Calculated properties

crystal & symmetry & case & functional & result \\
\hline
ordered Cd$_{0.4}$Zn$_{0.6}$S$_{0.8}$Se$_{0.2}$ & #160 & (11$\bar{2}$0) surface, 4.0 Å thick & PBE & E$_{vac}$ − E$_{VBM}$ 6.05 eV \\
HfNi2Si2 & I4/mmm & (100) surface, 5.6 Å film & PBEsol & average nearest-neighbor distance ⟨d$_{NN}$⟩ 2.322 angstrom; film thickness t from the outermost nuclear positions 4.146 angstrom; shortest interatomic contact 2.176 angstrom \\